1. ordered In0.8Ga0.2P (Imm2, No. 44): HISS computed band gap 1.93 eV [experiment: In0.8Ga0.2P (alloy, F-43m): band gap = 1.54 eV (single crystal, 300 K, direct, absorption)]
2. NbWHfC3 (niobium tungsten hafnium carbide) (P3m1, No. 156): PET-MAD-S 1.6 (machine-learned potential) bulk modulus 199 GPa